First-principles data

O-vacancy defect with NH added, near the a-SiO₂/a-InGaZnO₄ heterointerface, depth in a-SiO₂ = 1.6 Å, relative to interface 1 by r2SCAN meta-GGA (remark: one site in one model; not checked against measurements) → passivation reaction energy (negative if exothermic) exchanging atoms with N2 molecules and H2 molecules (Fermi level at mid-gap of amorphous InGaZnO4) -0.63 eV, passivation reaction energy (negative if exothermic) from NH3, releasing H2 (Fermi level at mid-gap of amorphous InGaZnO4) 0.36 eV
Ir(hfac)(CO)₂ + Si₂H₆ → Ir(SiH₃)₂(hfac)(CO)₂ (gas phase, oxidative addition), hfac: hexafluoroacetylacetonate by transition-state theory with Eckart tunneling on r2SCAN-D4//ωB97X-D3(BJ) (remark: the same calculation in ωB97M-V missed its lab check on rates; may be far slower at low pressure) → log10 of the rate constant in cm³ molecule⁻¹ s⁻¹ (100 °C, high-pressure limit) -25.2, log10 of the rate constant in cm³ molecule⁻¹ s⁻¹ (200 °C, high-pressure limit) -23.0, log10 of the rate constant in cm³ molecule⁻¹ s⁻¹ (300 °C, high-pressure limit) -21.6, log10 of the rate constant in cm³ molecule⁻¹ s⁻¹ (400 °C, high-pressure limit) -20.6
short-circuited Mo(110)/wurtzite Al₀.₆₇Sc₀.₃₃N(0001)/Mo(110) capacitor, 8 cation planes thick, ordered alloy with zigzag chains of the rarer cation, bcc Mo strained to fit the film, abrupt single-domain model, with Pt in place of the metal of the electrode's first plane at its top interface, polarized away from the top interface by r2SCAN+rVV10 (remark: not checked against measurements) → mean out-of-plane polar cation-anion offset in the bulk 0.50 Å
amorphous In-Ga-Zn oxide (In:Ga:Zn = 1:3:6), O atom (bonded to 1 Ga and 2 Zn; 2.68 Å from the defect) at an O vacancy holding one H (charge -1; as H on metal; the missing O was bonded to 4 Zn; nearest metals Zn at 1.6 Å, Zn at 1.8 Å, Zn at 1.8 Å, Zn at 2.3 Å and Zn at 3.1 Å) by HSE06 on r2SCAN geometries (remark: such values missed their lab check; a learned potential made the glass; metals trap two of the electrons, and in HSE06 such forms are almost never as stable as charge +1) → quadrupole coupling C_Q of ¹⁷O 3.61 MHz
h-boron nitride [#194], B on the N site (BN), at the measured lattice, charge -1, spin 1/2, about C3v symmetry, nucleus: B with 3 N at 1.46 Å, 2.93 Å from the atom with the most spin, mean of 3 alike by HSE06 hybrid DFT (remark: in a test radical the isotropic part was over 25% off the all-electron value) → isotropic ¹¹B hyperfine coupling a 0.59 MHz, axial ¹¹B hyperfine coupling b (A∥ = a + 2b) 0.86 MHz
polar o-ZrO₂ with 6.25% of the cations replaced by Ca and 3.12% of the O sites left vacant as compensation, ε = +2% (biaxial), (001) film, Zr₃₀Ca₂O₆₂ SQS supercell, uniform P reversal, spacer and polar layers trading places by HSE06 on r2SCAN+rVV10 geometries (remark: the polar phase is strongly distorted) → theoretical band gap (at the transition state) 5.2 eV
wurtzite AlN [P63mc], Si on Al's site next to a vacancy of Al, charge 0, C1 symmetry by HSE06 at r2SCAN's lattice → bond length Si-N (the shortest at the defect) 1.688 Å
amorphous Ga-Zn oxide (Ga:Zn = 2:1), O atom (bonded to 3 Ga at 1.86 to 2.04 Å), defect-free, quenched sample 7 by LAK on r2SCAN geometries (remark: such values missed their lab check; a learned potential made the glass) → quadrupole coupling C_Q of ¹⁷O 5.47 MHz
amorphous In-Ga mixed oxide with a molar In-to-Ga ratio of 1:5, O atom (bonded to 3 Ga; 2.26 Å from the defect) at interstitial H (charge -1; as a hydroxyl; nearest metals Ga at 2.2 Å, Ga at 2.3 Å, Ga at 2.3 Å, Ga at 2.6 Å and Ga at 2.7 Å) by HSE06 on r2SCAN geometries (remark: such values missed their lab check; a learned potential made the glass; metals trap two of the electrons, and in HSE06 such forms are almost never as stable as charge +1; includes a lasting rearrangement of the glass) → quadrupole coupling C_Q of ¹⁷O 5.28 MHz
Pt(CH₃)₂(CO) on the (111) surface of platinum by rev-vdW-DF2 (remark: this method missed its lab check) → formation energy (against Pt(s), CH4(g), H2O(g) and H2(g)) 2.41 eV
Si-doped 2H-WSe₂ (P63/mmc) with 2.08% of Se sites substituted (6.7×10²⁰ cm⁻³), bulk layered structure, periodically repeated neutral impurities, r2SCAN+rVV10 lattice of the pure host, spin-orbit coupling not included by LAK on r2SCAN+rVV10 geometries (remark: not checked against measurements; one dopant per cell can't show mixed charge states) → number of free carriers per dopant in the host's bands 0.00
indium nitride (InN), Au in an interstitial position (Auᵢ), with Δμ_Au = -0.94 eV relative to the elemental phase by r2SCAN with HSE06 band edges (remark: an unsure finite-size correction; a lower state may be missing; not checked against measurements) → formation energy with Fermi level at valence band top (charge +1) 3.50 eV, formation energy with Fermi level in mid gap 3.84 eV
bare diamond(100), with symmetric dimers (2×1), O atom (in CH3O; bonded to C, and to C of the surface) of reacted MeOH (split into CH3O (on C) and H (on C)), coverage 0.99 per nm² by r2SCAN ΔSCF on r2SCAN+rVV10 geometries (remark: not checked against measurements; other products may be lower) → core-level O 1s binding-energy shift (relative to O bonded to H and C in gaseous MeOH) -0.99 eV, initial-state part of the O 1s shift (relative to O bonded to H and C in gaseous MeOH) 1.57 eV, final-state (screening) part of the O 1s shift (relative to O bonded to H and C in gaseous MeOH) -2.56 eV
bare wurtzite ZnO(101̄0), band of the Hf-Cl stretch of Cl bonded to Hf (mixed with the antisymmetric Zn-O stretch of O bonded to Hf and three Zn; one mode per cell) at the reacting site after the step HfCl4 → HfCl3* + Cl*, lateral cell size 1.3 nm² by DFT (PBEsol) (remark: not checked against measurements; the product may have lower forms; less sure, as it couples to atoms that were held) → infrared intensity (per cell, field normal to the surface) 8.8 km/mol
gaseous GeCl3(dmae), name: trichloro(2-dimethylaminoethoxy)germane by G0W0@ωB97X-D3(BJ)//ωB97X-D3(BJ) → binding energy of occupied level 7 (counted from the highest, with levels of like energy grouped) 12.3 eV, binding energy of occupied level 8 (counted from the highest, with levels of like energy grouped) 13.1 eV, binding energy of occupied level 9 (counted from the highest, with levels of like energy grouped) 13.6 eV, binding energy of occupied level 10 (counted from the highest, with levels of like energy grouped) 13.9 eV, binding energy of occupied level 11 (counted from the highest, with levels of like energy grouped) 14.1 eV, binding energy of occupied level 12 (counted from the highest, with levels of like energy grouped) 15.1 eV
a free-standing (011) film of 8 cation layers cut from polar orthorhombic (Pca21) Hf0.5Zr0.5O2, polar axis c, Hf and Zr in alternate planes, with 3 × (O replaced by 2 F) on each face per 37 Å² cell by r2SCAN+rVV10 (remark: not checked against measurements; includes the effect of the field from its faces' net charge; the bare film is only metastable) → energy change from the bare film (per O replaced by 2 F, taking up HF and giving off H2O, negative if favorable) -2.175 eV